DFT results

Cu2 Se2 Sn1 Te2 Zn1 (space group P1, No. 1), (1-11) facet by DFT (r2SCAN) (remark: may be polar) → specific surface energy 0.39 J/m2